formula; case; method; remark; result
reaction Mo(CH2CHCH2)Cp(CO)2* → MoCp(CO)2* + CH2CHCH2* on Mo(321) precovered with 6.6 CO per nm²; cell cross-section 1.67 nm^2; harmonic transition-state theory on RPBE//rev-vdW-DF2; "the barrier may be far too high, as the path may not begin at the reactant's lowest pose; any barrier to entering the layer is left out; the saddle is mainly another motion than the bond's breaking; may be too fast, as any rise to the separated fragments isn't counted"; log10 of the reactive sticking probability at 300 °C, assuming no blocking by the layer -7.4
the reaction Ru(Me-amd)2(CO)2* → Ru(Me-amd)2(CO)* + CO* on Ru(10-15) precovered with 10.6 B per nm²; 1.69 nm² cell, Me-amd: N,N'-dimethylacetamidinate; harmonic transition-state theory on RPBE//rev-vdW-DF2; "the barrier may be far too high, as the path may not begin at the reactant's lowest pose; the saddle has no imaginary mode on a rigid slab; the surface itself rearranges; the search may have missed a lower arrangement of the layer; may be too fast, as any rise to the separated fragments isn't counted"; log10 of the reaction probability per incident gas molecule at 300 °C -7.6
reaction Ir(EtCp)(CO)2* → Ir(CO)2* + (EtCp)* on Ir(111) precovered with 5.6 NH per nm²; cell cross-section 1.61 nm^2; harmonic transition-state theory on rev-vdW-DF2; "this method missed its lab check on clean surfaces' barriers; the layer has a lower arrangement that the search missed; the barrier may be too high, as the path starts above the reactants' lowest state; the layer rearranges into a higher form than its reference, and a lower one may exist; the search may have missed a lower arrangement of the layer; no saddle, and the path may rise further; may be too fast, as any rise to the separated fragments isn't counted"; log10 of the reactive sticking probability at 300 °C, assuming no blocking by the layer 0.0
reaction Rh(acac)(cod)* → Rh(acac)* + cod* on Rh(111) precovered with 5.1 O per nm²; 1.57 nm² cell, acac: acetylacetonate, cod: 1,5-cyclooctadiene; harmonic transition-state theory on RPBE//rev-vdW-DF2; "the barrier may be far too high, as the path may not begin at the reactant's lowest pose; any barrier to entering the layer is left out; only an estimate, as no saddle converged; may be too fast, as any rise to the separated fragments isn't counted"; log10 of the reactive sticking probability at 300 °C, assuming no blocking by the layer -38.6